First-principles data

## fluorite CaF₂, titanium-on-calcium substitution
HSE results
remark: this method missed its lab check
q_max (stable charge states): 2 e

## diamond-cubic Ge [Fd-3m], interstitial K
DD-RSH-CAM results
remark: a lower state may be missing; this method missed its lab check
q_max (stable charge states): 1 e
minimum stable charge q_min: 0.00 e

## 3R-MoS₂ [#160], boron-on-sulfur substitution, at the 3a Wyckoff position with 3 Mo nearest neighbours, average distance 2.40 Å
r2SCAN+rVV10 with HSE06 band edges results
q_max (stable charge states): 0.00 e
minimum stable charge q_min: -1 e

## hexagonal GaN, palladium interstitial
DD-RSH-CAM results
remark: a lower state may be missing; a further charge may be stable; a charge may not be stable; this method missed its lab check
q_max (stable charge states): 3 e

## 2H-WSe₂, erbium-on-tungsten substitution
r2SCAN+rVV10 with HSE06 band edges results
remark: this method missed its lab check
q_max (stable charge states): 0.00 e

## sinoite (Si₂ON₂), magnesium interstitial
DD-RSH-CAM results
remark: a lower state may be missing; the carriers may be the host's own; a further charge may be stable; this method missed its lab check
q_max (stable charge states): 2 e
minimum stable charge q_min: 0.00 e

## alpha-As₂Se₃, chlorine-on-selenium substitution, 4e Wyckoff site, 2 As neighbours, mean distance 2.41 Å
DD-RSH-CAM results
remark: this method missed its lab check
q_max (stable charge states): 1 e
minimum stable charge q_min: -1 e

## B-Ta₂O₅, arsenic-on-tantalum substitution
DD-RSH-CAM results
remark: the carriers may be the host's own; a charge may not be stable
q_max (stable charge states): 2 e

## diamond cubic Si, iron interstitial
DD-RSH-CAM results
remark: a lower state may be missing; a charge may not be stable; this method missed its lab check
q_max (stable charge states): 2 e

## wurtzite BeO, nitrogen-on-oxygen substitution
DD-RSH-CAM results
remark: the carriers may be the host's own; a charge may not be stable; a further charge may be stable; this method missed its lab check
q_max (stable charge states): 5 e

## wurtzite ZnO, copper-on-zinc substitution
DD-RSH-CAM results
remark: this method missed its lab check
q_max (stable charge states): 1 e
minimum stable charge q_min: 0.00 e

## rhombohedral BaTiO₃, iron-on-barium substitution
r2SCAN with HSE06 band edges results
remark: a further charge may be stable; this method missed its lab check
q_max (stable charge states): 2 e
minimum stable charge q_min: 0.00 e

## zircon-type ZrSiO₄, aluminum-on-zirconium substitution
HSE results
remark: not checked against measurements
q_max (stable charge states): 1 e
minimum stable charge q_min: -1 e

## α-GeSe, zinc interstitial
r2SCAN+rVV10 with HSE06 band edges results
remark: a further charge may be stable; a lower state may be missing
q_max (stable charge states): 2 e
minimum stable charge q_min: 0.00 e

## wurtzite AlN [P63mc], Y on Al's site
DD-RSH-CAM results
q_max (stable charge states): 1 e
minimum stable charge q_min: 0.00 e

## wurtzite CdS [#186], fluorine interstitial
HSE results
remark: a lower state may be missing; this method missed its lab check
q_max (stable charge states): 1 e
minimum stable charge q_min: -1 e